Task: estimate the r2SCAN+rVV10 result for Mg5P2Te2 (P-3m1).
Answer: volume 22 Å3/atom